DFT results

compound & system & method & remark & result \\
\hline
SiGe (F-43m) with 6.25% of the Ge atoms replaced by Tl (1.5×10²¹ cm⁻³) & ordered alloy, periodically repeated neutral dopants, lattice constants fixed at the undoped r2SCAN values, no SOC & r2SCAN & the same calculation in HSE06 missed its lab check & calculated change in the band gap (undoped host with as many holes in jellium) 0.032 eV; optical effective mass (undoped host with as many holes in jellium) 0.349 m_e; unscreened plasma energy (undoped host with as many holes in jellium) 2.41 eV \\
In2O3 (Ia-3) with Ti on 3.12% of the In sites (9.5×10²⁰ cm⁻³) & periodic array of neutral dopants, site beside 6 O, at the undoped r2SCAN lattice, site symmetry 2, no spin-orbit coupling & HSE06 on r²SCAN geometries & this method missed its lab check; another form is close in energy, and other methods may prefer it & calculated change in the band gap (undoped host with as many electrons in jellium) -0.108 eV; rise of the absorption edge (undoped host with as many electrons in jellium) 1.134 eV; optical effective mass (undoped host with as many electrons in jellium) 0.368 m_e; unscreened plasma energy (undoped host with as many electrons in jellium) 1.89 eV \\
O-substituted GaN (P63mc, N-site dopant fraction 2.08%, dopant density 9.2×10²⁰ cm⁻³) & periodic neutral impurities, r2SCAN lattice of the undoped host, spin-orbit coupling neglected & TASK on r²SCAN geometries & the same calculation in HSE06 missed its lab check & calculated change in the band gap (undoped host with as many electrons in jellium) -0.034 eV; rise of the absorption edge (undoped host with as many electrons in jellium) 1.285 eV; optical effective mass (undoped host with as many electrons in jellium) 0.405 m_e; unscreened plasma energy (undoped host with as many electrons in jellium) 1.76 eV \\
heavily doped SiGe (F-43m) with 3.7% substitution of Si by Sb ([Sb] = 8.7×10²⁰ cm⁻³) & ordered alloy, periodically repeated neutral dopants, lattice constants fixed at the undoped r2SCAN values, no SOC & LAK on r²SCAN geometries & the same calculation in HSE06 missed its lab check & calculated change in the band gap (undoped host with as many electrons in jellium) -0.004 eV; optical effective mass (undoped host with as many electrons in jellium) 0.385 m_e; unscreened plasma energy (undoped host with as many electrons in jellium) 1.76 eV \\
In2O3 (Ia-3) with Si on 3.12% of the In sites (9.5×10²⁰ cm⁻³) & periodic array of neutral dopants, site beside 6 O, at the undoped r2SCAN lattice, site symmetry -3, no spin-orbit coupling & r2SCAN & the same calculation in HSE06 missed its lab check; another form is close in energy, and other methods may prefer it & calculated change in the band gap (undoped host with as many electrons in jellium) -0.020 eV; rise of the absorption edge (undoped host with as many electrons in jellium) 1.206 eV; optical effective mass (undoped host with as many electrons in jellium) 0.388 m_e; unscreened plasma energy (undoped host with as many electrons in jellium) 1.84 eV \\
ZnO (P63mc) with Ge on 2.08% of the Zn sites (8.8×10²⁰ cm⁻³) & periodic array of neutral dopants, at the undoped r2SCAN lattice, no spin-orbit coupling & HSE06 on r²SCAN geometries & this method missed its lab check & calculated change in the band gap (undoped host with as many electrons in jellium) -0.192 eV; rise of the absorption edge (undoped host with as many electrons in jellium) 1.503 eV; optical effective mass (undoped host with as many electrons in jellium) 0.479 m_e; unscreened plasma energy (undoped host with as many electrons in jellium) 2.25 eV \\
arsenic-doped germanium (Fd-3m) with a substitutional dopant concentration of 8.1×10²⁰ cm⁻³ (1.85 at.%) & periodic arrangement of neutral dopant atoms, undoped bulk r2SCAN cell dimensions, without spin-orbit coupling, E$_{CBM}$ evaluated at L & TASK on r²SCAN geometries & the same calculation in HSE06 missed its lab check; the band edge that is followed isn't the host's outermost in this method & calculated change in the band gap (undoped host with as many electrons in jellium) -0.014 eV \\
La-doped ZnO (P63mc, 6.25% of Zn sites substituted, 2.6×10²¹ cm⁻³) & periodic neutral impurities, r2SCAN lattice of the undoped host, spin-orbit coupling neglected & LAK on r²SCAN geometries & the same calculation in HSE06 missed its lab check & calculated change in the band gap (undoped host with as many electrons in jellium) -0.026 eV; rise of the absorption edge (undoped host with as many electrons in jellium) 1.948 eV; optical effective mass (undoped host with as many electrons in jellium) 0.579 m_e; unscreened plasma energy (undoped host with as many electrons in jellium) 2.51 eV \\
heavily doped InP (F-43m) with 3.7% substitution of In by Sn ([Sn] = 7.3×10²⁰ cm⁻³) & periodic dopant array, charge state q = 0, cell fixed to the undoped r2SCAN+rVV10 lattice, no SOC & r2SCAN & the same calculation in HSE06 missed its lab check & calculated change in the band gap (undoped host with as many electrons in jellium) -0.011 eV \\
heavily doped GaAs (F-43m) with 1.56% substitution of Ga by Zn ([Zn] = 3.4×10²⁰ cm⁻³) & periodic neutral impurities, r2SCAN lattice of the undoped host, spin-orbit coupling neglected & TASK on r²SCAN geometries & the same calculation in HSE06 missed its lab check & calculated change in the band gap (undoped host with as many holes in jellium) 0.004 eV; rise of the absorption edge (undoped host with as many holes in jellium) 0.288 eV; optical effective mass (undoped host with as many holes in jellium) 0.385 m_e; unscreened plasma energy (undoped host with as many holes in jellium) 1.11 eV \\
Sb-substituted ZnO (P63mc, Zn-site dopant fraction 2.08%, dopant density 8.8×10²⁰ cm⁻³) & periodic dopant array, charge state q = 0, cell fixed to the undoped r2SCAN lattice, local symmetry 3m, no SOC & LAK on r²SCAN geometries & the same calculation in HSE06 missed its lab check; another form is close in energy, and other methods may prefer it & calculated change in the band gap (undoped host with as many electrons in jellium) -0.006 eV; rise of the absorption edge (undoped host with as many electrons in jellium) 1.136 eV; optical effective mass (undoped host with as many electrons in jellium) 0.438 m_e; unscreened plasma energy (undoped host with as many electrons in jellium) 1.67 eV \\
Nb-doped 2H-MoS$_2$ (P63/mmc, 12.5% of Mo sites substituted, 2.3×10²¹ cm⁻³) & ordered uncharged dopants in a bulk layered crystal, r2SCAN+rVV10-optimized lattice of the undoped material, spin-orbit effects ignored & TASK on r²SCAN+rVV10 geometries & the same calculation in HSE06 missed its lab check; the band edge that is followed isn't the host's outermost in this method & calculated change in the band gap (undoped host with as many holes in jellium) 0.017 eV \\